- Mg4Ga6Se13 (space group I-43m): r2SCAN+rVV10, without spin-orbit coupling, over all directions me* 0.20 m₀